Calculated properties

formula  symmetry  functional  remark  result
Na2CaPbCl6  R3  r2SCAN  doubtful  hole eff. mass (directional harmonic avg.) 7.213 m0
Ag$_3$Rb$_2$FrAs$_2$  R$\bar{3}$m, #166  r2SCAN  doubtful  hole eff. mass (directional harmonic avg.) 0.811 m0
NbScO$_4$  C2/m, #12  mBEEF  doubtful  hole eff. mass (directional harmonic avg.) 6.351 m0
AgCuSr$_2$P$_2$  P$\bar{6}$m2, #187  r2SCAN-L  doubtful: the gap is so narrow that the bands may be inverted  hole eff. mass (directional harmonic avg.) 0.137 m0
ZrTeH$_2$  R3m, #160  TASK  -  hole eff. mass (directional harmonic avg.) 0.279 m0
Sn$_2$HfGeO$_8$  Immm, #71  TASK  -  hole eff. mass (directional harmonic avg.) 1.595 m0
YSc2GaN4  Cmmm  PBEsol  -  hole eff. mass (directional harmonic avg.) 0.348 m0; G$_{Hill}$ 113.5 GPa; Hill-averaged Young's modulus 285.2 GPa; Poisson's ratio from the Hill-averaged bulk and shear moduli 0.257; longitudinal wave velocity of the polycrystalline aggregate 7.957 km/s
LuSbO$_4$  P2/c, #13  PBEsol  doubtful  hole eff. mass (directional harmonic avg.) 2.681 m0
TaSe$_2$H  R3m, #160  SCAN  -  hole eff. mass (directional harmonic avg.) 0.899 m0
SrMg$_2$S$_3$  P$\bar{3}$m1, #164  WC  -  hole eff. mass (directional harmonic avg.) 0.458 m0
MgAsPN$_4$  Cc, #9  PBEsol  doubtful  hole eff. mass (directional harmonic avg.) 1.668 m0
LiNbO3-type TiMgO$_3$  -  revTPSS  -  hole eff. mass (directional harmonic avg.) 1.840 m0